Simulation summary

r2SCAN run on HeRb2K2ZrPo4 (space group I41/acd), spin-restricted finished: density ρ = 4.55 g/cc, cohesive energy = 2.63 eV per atom